| compound | symmetry | method | compression modulus [GPa] |
|---|---|---|---|
| Ba₄CaLaFe₆O₁₆ | P4/mmm | r2SCAN+U | 144 |
| Mg2Pt4Si | P4/mmm | r2SCAN meta-GGA | 172 |
| C49 titanium digermanide | - | r2SCAN meta-GGA | 116 |
| LaAl₄ | I4/mmm | r2SCAN meta-GGA | 73 |
| VO[BO₂F(OH)] | P1̄ | r2SCAN+U+rVV10 | 24 |
| BaPdSnS₄ | I4/mcm | r2SCAN meta-GGA | 30 |
| Ir₁₀Cu₄Au₁₆Be₁₀Al₅ | I4/m | r2SCAN meta-GGA | 184 |
| Ba2In2O5 | Ama2 | r2SCAN+U | 102 |
| Pd2PtCu4 | P-1 | r2SCAN meta-GGA | 183 |
| Te₃SO₁₂ | P2₁ | r2SCAN+D4 | 58 |
| In₂V₃Cl₈ | R3̄m | r2SCAN+rVV10 | 15 |
| osmium(III) chloride | P6₃/mcm | r2SCAN+rVV10 | 23 |